Calculated properties

According to r2SCAN molecular dynamics, one impact of a neutral 25 eV F atom on clean Mo(110) surface (incident along the normal, on a line that passes 0.87 Å from Mo at the top and 0.84 Å from Mo 2.1 Å below the top, slab at 0 K) (remark: one trajectory, not a mean) has a greatest depth of the F (below the host's highest atom, negative above it) of -0.51 Å, a closest approach of the projectile to any Mo atom of 1.29 Å and a greatest recoil energy of any of the slab's Mo atoms of 6.90 eV.